## clean Cu(111), reaction Ru(tmm)(CO)3 → Ru(tmm)(CO)2* + CO* (Ru(tmm)(CO)3 = tricarbonyl(trimethylenemethane)ruthenium) at a full inhibitor layer of 2,2,6,6-tetramethyl-3,5-heptanedione (enol) (bound by Hthd → C11H19O2* + ½ H2; 1.3 per nm²), less one molecule per cell,, 1.48 nm² cell
r²SCAN+rVV10 results
remark: an unconfirmed saddle; the inhibitors move aside, over an unknown barrier
interatomic distance between the reacting ruthenium and carbon atoms at the transition state: 2.61 angstrom
interatomic distance between the reacting carbon and copper atoms at the transition state: 1.88 angstrom

## clean Ru(0001), reaction Ru(tmm)(CO)3 → Ru(tmm)(CO)2* + CO* (Ru(tmm)(CO)3 = tricarbonyl(trimethylenemethane)ruthenium) at a full inhibitor layer of butylamine (bound by BuNH2 → C4H10N* + ½ H2; 2.5 per nm²), less one molecule per cell,, 1.57 nm² cell
r²SCAN+rVV10 results
shorter of the two Ru-C distances involved in the reaction at the transition state: 1.87 angstrom
longer reacting Ru-C distance at the transition state: 2.90 angstrom
transition-state Ru–Ru distance between the reacting atoms: 2.97 angstrom